Computed values

PBEsol run on Al3Ni2V (space group P4/mmm, tetragonal) finished: V/N = 12.5 A^3/atom
r²SCAN run on Au2CoLa5(010) (space group Pbam, orthorhombic), t_film = 12.4 Å finished: work function φ = 2.62 eV
vdW-DF2 run on Cd4ZnSTe4 (space group R3m), (11-20) surface, 8.9 Å film finished: conduction band minimum below the vacuum level = 4.43 eV
HSE06 run on ordered Hg0.5Zn0.5Se (space group Cm, monoclinic) finished: calculated band gap = 0.85 eV
PBEsol run on PdNiTi2 (space group Cmmm, orthorhombic) finished: Debye temperature Θ_D from the average sound velocity = 363.1 K
BEEF-vdW run on Co5Rh4 (space group I4/mmm, tetragonal), Zn-on-Co substitution (ZnCo) (next to 8 Co and 4 Rh), 1 out of 15 finished: electronic density of states near the Fermi level (within about 0.4 eV) = 1.374 states/eV per atom, near-E_F spin polarization = -28.41 %, total magnetization of the cell = 31.36 μB, largest atomic spin magnetic moment = 1.800 μB
PBEsol run on TiBaP2S8 (space group P-3, trigonal), neutral Cu interstitial (Cu_i), periodic cell with 36 atoms (remark: doubtful: the moment doesn't fit the electron count, so bands are partly filled on this k-mesh) finished: calculated max. energy gap near E_F = 0.497 eV, calculated HOMO-LUMO gap = 0.000 eV
LDA run on Al2Mn(010) (space group Fddd, orthorhombic), t_film = 7.9 Å (remark: doubtful: it includes the strain energy of another functional's geometry) finished: surface energy per unit area = 2.53 J m-2
r²SCAN run on Cu4LuYO8 (space group I-4, tetragonal) finished: V/N = 10.7 A^3/atom
r2SCAN+D3(BJ)-ATM run on KO2Cl (space group Cmcm, orthorhombic), Te-on-Cl substitution (TeCl), 1 out of 8 (remark: doubtful) finished: calculated max. energy gap near E_F = 1.240 eV
HSEsol run on GaNiLa(11-20) (space group P63/mmc, hexagonal), t_film = 6.4 Å finished: electronic density of states near the Fermi level (within about 0.2 eV) = 0.834 states/eV per atom
optB86b-vdW run on beta-PbO2 (space group P42/mnm), (110) surface, 3.5 Å film (remark: doubtful) finished: work function φ = 6.56 eV